Computed values

RuNbSi2 [Pnma, #62] by PBEsol, harmonic => lowest optical phonon at Γ (negative if imaginary) by PBEsol 81 cm⁻¹, highest phonon at Γ without the LO shift by PBEsol 480 cm⁻¹, lowest phonon among the waves that double the cell (negative if imaginary) by PBEsol 62 cm⁻¹, most imaginary phonon (negative, or 0 if there is none) by PBEsol 0 cm⁻¹, top of the phonon spectrum by PBEsol 484 cm⁻¹, mean phonon frequency by PBEsol 251 cm⁻¹